MoCr2W2ZrN6 (No. 149) was studied in DFT (r2SCAN) (remark: doubtful: it includes the strain energy of another functional's geometry), where its enthalpy of mixing ΔH_mix from the P312 end members ZrW2Mo3N6 and ZrW2Cr3N6 equals 102.1 meV/atom.